DFT results

optB88-vdW run on NbCuAl2 (P4/mmm), Zn substituting for Cu, 1 in 8 finished: average DOS within approximately ±0.4 eV of the Fermi level = 0.268 states/eV per atom
DFT-r2SCAN run on Cs₃La₃Te₅S (Cm) finished: formation energy per atom = -1.83 eV/atom